Calculated properties

K4LiNb5O15 (Pm); r2SCANh; calculated band gap with spin-orbit coupling: 3.24 eV; density: 4.49 g/cm³; energy above competing phases: 19 meV/atom
Bi5Se8 (#216); r2SCAN meta-GGA; ratio of the second-greatest to the greatest of the three principal plasma energies: 1; share of sunlight that a flat surface absorbs: 66 %; transmittance of daylight through a film 10 nm thick: 45 %; plasmonic quality −ε1/ε2 at 633 nm: 0.00; reflectance at 633 nm: 35 %; contrast of the reflectance between polarisations at 633 nm: 0 points
RuZn5 (#189); r2SCAN meta-GGA; volume: 14 Å³ per atom
MgRuO4 (#14); r2SCAN meta-GGA; largest atomic moment: 0.86 μB; magnetisation: 0.00 T; size of the spin polarisation at Fermi level: 0.00 %; lead of parallel spins over the best other order: -40 meV per magnetic atom